r2SCAN predicts that VCrMn2 [P4/mmm] has a resistivity–mean free path product along the worst axis of 13.9 ×10⁻¹⁶ Ω m² and a spin polarization P of the electric current of 100 %.